We ran DFT-PBEsol on As substituting for Ge in Sr2Au4Al3Ge (space group P-4m2) (1 in 4) and found that its substitutional energy is 0.05 eV.
When the point defect H_i[0] in tetragonal Zr5Cu3 (space group P4/mmm) (32-atom supercell) is calculated with DFT-r2SCAN (remark: doubtful: the cells may differ in a second way, such as a distortion that only some of them made, so their differences needn't come from the stated change), the near-Fermi-level density of states (DOS, window half-width ≈ 0.4 eV) is 0.761 states/eV per atom.
We ran OFR2 on triclinic In8GaSi (space group P1) (remark: doubtful: it includes the strain energy of another functional's geometry) and found that its ΔEf is 0.11 eV atom⁻¹.
We ran mBEEF on Hf3Zr4TaN8 (space group P3m1) (remark: doubtful: it includes the strain energy of another functional's geometry) and found that its ΔEf is -1.70 eV atom⁻¹.
We ran WC on a (110) slab of tetragonal Ti2TaNi (space group P4/mmm) (8.4 Å slab) and found that its electron work function is 4.21 eV.
We ran DFT-PBEsol on tetragonal LaPtInGa2 (space group P4/nmm) (remark: without LO-TO splitting) and found that its maximum zone-center phonon frequency (no LO-TO splitting) is 236 1/cm.
We ran SevenNet-l3i5 (machine-learned potential) on Ir2Cu2S3O3 (space group Cm) and found that its Debye temperature derived from elastic moduli is 211.6 K.
When the point defect Mg_Zn[0] (site 1 of 2) in monoclinic MgZn3Si2O8 (space group C2) (relative to the pure elements, supercell of 28 atoms) is calculated with DFT-PBEsol, the energy of formation is -2.71 eV.
When the point defect N_Se (3-fold site) in rhombohedral Mo3Se4 (space group R-3) (substitution level 1/16) is calculated with DFT-r2SCAN, the substitutional energy is 1.26 eV.
We ran DFT-HSE06 on a (010) slab of monoclinic Ga3BNAs3 (space group Cm) (5.5 Å slab) and found that its computed Eg^dir is 0.811 eV.
We ran DFT-PBEsol on the point defect N_O (site 3 of 9) in monoclinic K3TaNb2O9 (space group Pm) (substitution level 1/18) (remark: doubtful) and found that its computed largest gap near EF is 0.674 eV.
When monoclinic Ca2Y4HfTiP8 (space group C2/m) is calculated with DFT-HSE06, the near-Fermi-level density of states (DOS, window half-width ≈ 0.4 eV) is 0.106 states/eV per atom.
We ran DFT-HSE06 on the point defect V_S[0] (next to 4 Cd) in monoclinic Cd7ZnS2Se6 (space group Pm) (32-atom supercell) and found that its computed largest gap near EF is 1.822 eV and its computed electronic gap between occupied and empty levels is 1.822 eV.
We ran DFT-PBEsol on orthorhombic Nb4TaIr11 (space group Ama2) (dopants far apart) and found that its near-Fermi-level density of states (DOS, window half-width ≈ 0.4 eV) is 0.507 states/eV per atom and its pair interaction energy (negative = attractive) is 0.027 eV.
Experiment gives Cu2CdSnSe4 (I-42m) a band gap of 0.9 eV. When stannite copper cadmium tin selenide (space group I-42m) is calculated with PBE0, the computed largest gap near EF is 1.313 eV and the computed electronic gap between occupied and empty levels is 1.313 eV.
We ran DFT-r2SCAN on a (001) slab of orthorhombic Au5Ag6Cu (space group Immm) (12.0 Å slab) and found that its nearest-neighbor distance averaged over all atoms is 2.807 Å, its slab thickness between the outermost nuclei is 10.18 Å and its smallest interatomic separation is 2.713 Å.
We ran SOGGA11 on orthorhombic Mg3Sc4 (space group Fmmm) and found that its computed VBM–CBM gap is 0.00 eV.
We ran DFT-PBEsol on a (10-10) slab of rhombohedral BaCu2Al (space group R-3m) (12.3 Å slab) and found that its specific surface energy is 1.13 J/m².
We ran PET-OMat-S (machine-learned potential) on the point defect Co_Ru in tetragonal Ta2RuPt (space group I4/mmm) (substitution level 1/8) and found that its substitutional energy is 0.46 eV.
We ran DFT-HSE06 on the point defect Mn_Zr[0] in rhombohedral MnV2ZrO6 (space group R3) (relative to the pure elements, supercell of 40 atoms) (remark: doubtful: it includes the strain energy of another functional's geometry) and found that its energy of formation is 5.60 eV.
We ran DFT-r2SCAN on a (100) slab of tetragonal YbCuSb2 (space group P4/nmm) (12.9 Å slab) and found that its electron work function is 4.17 eV.
When a slab cut parallel to the (001) plane of La2Ni3Si2 (around 12 Å in thickness, indices relative to the ordered structure's axes, outermost Ni exchanged for Cu) is calculated with DFT-PBEsol, the nearest-neighbor distance averaged over all atoms is 2.524 Å, the geometric thickness (center to center of the outermost atoms) is 10.64 Å and the separation between a replacement atom and the closest atom in the rest of the thin film is 2.332 Å.
We ran rVV10 on tetragonal Ag2WSe4 (space group I-42m) and found that its harmonic mean of the directional hole effective masses is 0.745 m0, its G_VRH is 13.32 GPa, its VRH-averaged elastic modulus E is 33.89 GPa, its stiffness matrix element C11 is 63.24 GPa and its stiffness matrix element C12 is 13.37 GPa.
When the point defect Au_Pd (site 1 of 2) in tetragonal La8PtPd5 (space group I-4) (substitution level 1/10) is calculated with DFT (LDA) (remark: doubtful: it includes the strain energy of another functional's geometry), the substitutional energy is 0.09 eV.